formula, space group, functional, energy of formation [eV per atom], experiment
TmMgAg₄, "F4̄3m, cubic", r2SCAN meta-GGA, -0.19, -
quadruple perovskite CeCu₃Fe₄O₁₂, "Im3̄, cubic", r2SCAN+U, -1.64, -
Rb₄CO₂(C₂O₄)₂, "Amm2, orthorhombic", r2SCAN meta-GGA, -1.60, -
Na2LiGe, F-43m, r2SCAN meta-GGA, -0.10, -
CaReMnB₆, "Imm2, orthorhombic", DFT (PBE), -0.38, -
Fr2ThBr6, Fm-3m, r2SCAN+rVV10, -2.06, -
Li₃CrMnP₂, "Pccm, orthorhombic", r2SCAN meta-GGA, -0.65, -
SbBO₄, "I4₁/amd, tetragonal", DFT (PBE), -1.57, -
KNi₄Be₂As₂, "P4/mmm, tetragonal", DFT (PBEsol), -0.40, -
CrAsO₃, "Pnma, orthorhombic", r2SCAN+U, -1.73, -
Y₄AsP₂, "P2/m, monoclinic", DFT (PBE), -1.38, -
GeNBr, "C2, monoclinic", r2SCAN+rVV10, -0.38, -
Na₂LiAlAs₂, "Ibam, orthorhombic", r2SCAN+rVV10, -0.75, -
La₂CdO₂Se₂, "P4₂/nmc, tetragonal", DFT (PBE), -2.39, -
SiC, "P6̄m2, hexagonal", DFT (PBE), -0.08, "SiC (cubic, beta, F-43m): formation enthalpy = -65.3 kJ/mol (298.15 K)"
CaCu₄Ge₂, "I4/mcm, tetragonal", r2SCAN meta-GGA, -0.23, -